## hexagonal Ge2Sb2Te5 in P-3m1, at 1.5 GPa
rev-vdW-DF2 results
lattice constant a: 4.238 Å
lattice constant c: 16.84 Å
density: 6.511 g/cm³
mean distance to the nearest neighbour: 2.978 Å
shortest distance from Te to its first shell of neighbours: 2.957 Å
longest distance from Te to its first shell of neighbours: 3.168 Å
experimental value: Ge2Sb2Te5 (hexagonal, P-3m1) at ambient pressure: a = 4.216, c = 17.174 Å; Ge2Sb2Te5 (trigonal, P-3m1) at ambient pressure: density 6.441 g/cm³ (X-ray density)

## HfSTe in P3m1
DFT-PBE results
computed band gap: 0.0 eV